Calculated properties

BiVSe4 in Cmcm was studied in PBE+D3(BJ), where its average volume per atom equals 28.4 Å3/atom.
GeZrO4 in Pc (cell parameters taken from HfZrO4) was studied in GGA-PBEsol (remark: doubtful), where its hole effective mass (harmonic mean over directions) equals 2.414 m₀.
TiNbVN3 in P3m1 was studied in GGA-PBE, where its density of states within about 0.4 eV of the Fermi energy equals 0.462 states/eV per atom.
Within GGA-PBEsol, In3Cu5O4 in C2 is found to have a calculated band gap of 0.00 eV.
Sc2InAlN4 in C2/m was studied in GGA-PBE, where its wavenumber of the lowest-lying optical phonon at the Brillouin zone centre (negative if imaginary) equals 143.2 cm⁻¹, its mean high-frequency relative permittivity equals 8.455 and its n_∞ (orientational average) equals 2.908.
BeCdNCl in P3m1 was studied in GGA-PBEsol (remark: without LO-TO splitting), where its highest Γ-point phonon frequency equals 1096 cm⁻¹.
Sn2ZnO3 in C2/m (+3% equibiaxial strain in (001)) was studied in r²SCAN, where its mean in-plane stress (negative in compression) equals 3.890 GPa.
CoPtAl2 in P4/mmm (at 6 gigapascals) was studied in GGA-PBEsol, where its total magnetic moment per atom equals 0.18 Bohr magnetons per atom.
Hf4Zr2SiGeO16 in P-4m2 was studied in MACE-MPA-0+D3(BJ) (machine-learned potential), where its average volume per atom equals 12.4 Å3/atom.
Within GGA-PBE, ordered Sn0.125Si0.875 in P-43m is found to have a Hill-averaged shear modulus G_H of 53.41 GPa, an isotropic Young's modulus in the Voigt–Reuss–Hill (VRH) scheme of 130.6 GPa, an elastic constant C11 of 133.1 GPa, an elastic constant C12 of 51.20 GPa and an elastic constant C44 of 63.81 GPa.
Within SevenNet-l3i5 (machine-learned potential), M'-type LuTaO4 (+0.5% strain applied along the [010] axis) is found to have a strain energy per atom of 0.083 meV atom⁻¹ and a σ (uniaxial, tension positive) of 0.479 GPa.
Ru2Pd5Ge2Si2 in P3m1 was studied in MACE-MPA-0 (machine-learned potential), where its elastic constant C11 equals 230.8 GPa, its elastic constant C12 equals 170.4 GPa, its elastic constant C13 equals 125.2 GPa, its elastic constant C33 equals 179.8 GPa and its elastic constant C44 equals -190.9 GPa.